DFT results

| Crystal | Symmetry | System | Functional | Remark | Result |
|---|---|---|---|---|---|
| diamond cubic Si | - | Zn-O pair (Zn_Si–O_i), spin magnetic moments of 1 and 0 μB in charge states -1 and -2, respectively | hybrid DFT (HSE06) | the pair isn't bound at some charges; such energies were too low in their lab check | vertical optical ionization energy, electron to the conduction band, initial charge state -2 0.51 eV; vertical transition energy for radiative hole capture, initial charge state -2 0.63 eV |
| CuAl2 | I4/mcm | free-standing 1.1 nm thick (100) film, 11 atomic layers, both faces Al-terminated and cut 1.09 Å above the next Al layer, with 3.5 F atoms/nm² adsorbed in an ordered layer on the top face, 300 K, current along [001] | PBEsol on rescaled r²SCAN geometries | not checked against measurements; partly reconstructed from the ideal cut | ballistic conductance normalised to width 12.5 G₀/nm; area-normalized ballistic conductance 0.879 ×10¹⁵ S/m²; (G_bal/A)/(G_bal/A)_bulk 0.769; conductivity relative to bulk at the same constant relaxation time 0.613; ballistic conductance normalised by that of the bare film for the same transport direction 0.868 |